interstitial O in amorphous InGaZnO4, at a site where it rests at charge 0 as a peroxide ion, with O bonded to Zn at 1.95 Å, Zn at 2.06 Å, and O bonded to Ga at 1.90 Å, In at 2.32 Å | HISS (remark: a learned potential made the glass; not checked against measurements, and a related check on crystals missed; a single hole may be bound too weakly; one site in one model) | transition level ε(0/−) measured down from the CBM: 0.12 eV | transition level ε(−/2−) measured down from the CBM: 2.09 eV | acceptor ionization energy (0/−): 3.27 eV | transition level ε(−/2−) measured from the VBM: 1.30 eV